## vapor-phase abstraction reaction of SiH2I2 with chlorine atoms producing SiHI2 and HCl
transition-state theory with Eckart tunneling on r²SCAN-D4//ωB97X-D3(BJ) results
remark: a lower saddle may exist; overstated, as the saddle lies below the reactants
log10 of the rate constant in cm³ molecule⁻¹ s⁻¹ (100 °C, high-pressure limit): -9.9
log10 of the rate constant in cm³ molecule⁻¹ s⁻¹ (200 °C, high-pressure limit): -10.1
log10 of the rate constant in cm³ molecule⁻¹ s⁻¹ (300 °C, high-pressure limit): -10.3
log10 of the rate constant in cm³ molecule⁻¹ s⁻¹ (400 °C, high-pressure limit): -10.5

## the gas-phase reaction SiCl3(CH2CH2CH3) + Si(NH2)(OSiH3)3 → SiCl2(NH2)(CH2CH2CH3) + SiCl(OSiH3)3, second reactant: a molecular model of an amino group on oxide; surface modeled: silicon oxynitride
transition-state theory with Eckart tunneling on ωB97M-V//ωB97X-D3(BJ) results
remark: not checked against measurements; another path may be far faster
log10 of the rate constant in cm³ molecule⁻¹ s⁻¹ (100 °C, high-pressure limit): -25.1
log10 of the rate constant in cm³ molecule⁻¹ s⁻¹ (200 °C, high-pressure limit): -23.7
log10 of the rate constant in cm³ molecule⁻¹ s⁻¹ (300 °C, high-pressure limit): -22.8
log10 of the rate constant in cm³ molecule⁻¹ s⁻¹ (400 °C, high-pressure limit): -22.2

## gas-phase reaction MoH2Cp2 + SiH3OSiOSiH3 → MoH(SiH(OSiH3)2)Cp2, second reactant: a molecular model of a twofold Si, which is a silylene; surface modeled: silica
transition-state theory with Eckart tunneling on r²SCAN-D4//ωB97X-D3(BJ) results
remark: not checked against measurements
log10 of the rate constant in cm³ molecule⁻¹ s⁻¹ (100 °C, high-pressure limit): -13.4
log10 of the rate constant in cm³ molecule⁻¹ s⁻¹ (200 °C, high-pressure limit): -13.9
log10 of the rate constant in cm³ molecule⁻¹ s⁻¹ (300 °C, high-pressure limit): -14.2
log10 of the rate constant in cm³ molecule⁻¹ s⁻¹ (400 °C, high-pressure limit): -14.4

## gas-phase protolysis RhCp(CO)2 + HI → RhI(CO)2 + CpH
transition-state theory with Eckart tunneling on PW6B95-D3(BJ)//ωB97X-D3(BJ) results
remark: the same calculation in ωB97M-V missed its lab check on rates
log10 of the rate constant in cm³ molecule⁻¹ s⁻¹ (100 °C, high-pressure limit): -25.6
log10 of the rate constant in cm³ molecule⁻¹ s⁻¹ (200 °C, high-pressure limit): -23.2
log10 of the rate constant in cm³ molecule⁻¹ s⁻¹ (300 °C, high-pressure limit): -21.6
log10 of the rate constant in cm³ molecule⁻¹ s⁻¹ (400 °C, high-pressure limit): -20.4